Calculated properties

## KAg7Cd4Si4S16 in #1
r²SCANh results
net magnetic moment μ: 0.00 μB/atom

## Hf15TaC8N8 in #1
LDA results
net magnetic moment μ: 0.00 μB/atom

## Y4Te3Se4 in #12
r²SCAN+rVV10 results
net magnetic moment μ: 0.00 μB/atom

## B1 aluminum nitride
r2SCAN results
net magnetic moment μ: 0.00 μB/atom

## cadmium orthotellurate in #148
HSE06 results
net magnetic moment μ: 0.00 μB/atom

## Ti5WC6 in #12
r2SCAN results
net magnetic moment μ: 0.00 μB/atom

## Ba15Cu8MnO24 in #1
r²SCAN+U results
net magnetic moment μ: 0.00 μB/atom

## brookite titania in #61
r2SCAN results
net magnetic moment μ: 0.00 μB/atom

## Mg2Pt3In in Cmmm
r2SCAN results
net magnetic moment μ: 0.00 μB/atom

## stage-1 rubidium graphite
r2SCAN results
net magnetic moment μ: 0.00 μB/atom

## Pb7Al16SbTe32 in I422
HSEsol results
remark: the magnetic order is undecided
net magnetic moment μ: 0.02 μB/atom

## CdGa2SnP4 in #121
HSEsol results
net magnetic moment μ: 0.00 μB/atom

## PbCd16Zn7Se16S8 in Pm
HSEsol results
net magnetic moment μ: 0.00 μB/atom

## ZrGeTe3 in #62
r2SCAN results
net magnetic moment μ: 0.00 μB/atom

## Eu3Ti2O5 in Immm
r2SCAN results
remark: the magnetic order is undecided
net magnetic moment μ: 0.00 μB/atom

## BiHgO3 in R-3c
r2SCAN results
net magnetic moment μ: 0.00 μB/atom

## TlBiO3 in #62
rev-vdW-DF2 results
net magnetic moment μ: 0.00 μB/atom

## CuNi9O10 in #2
r2SCAN results
net magnetic moment μ: 0.05 μB/atom

## Pm3Au5 in #63
r2SCAN results
remark: 4f moments left out
net magnetic moment μ: 0.00 μB/atom

## Zn4Ta2O9 in #165
r2SCAN results
net magnetic moment μ: 0.00 μB/atom

## nickel digermanide in #140
r2SCAN results
net magnetic moment μ: 0.00 μB/atom

## Cu2MgSiTe4 in #121
HSE06 results
net magnetic moment μ: 0.00 μB/atom

## Sr3AsN in Pm-3m
r²SCAN+rVV10 results
net magnetic moment μ: 0.00 μB/atom

## La8Ir24AuAl15 in #35
r2SCAN results
net magnetic moment μ: 0.00 μB/atom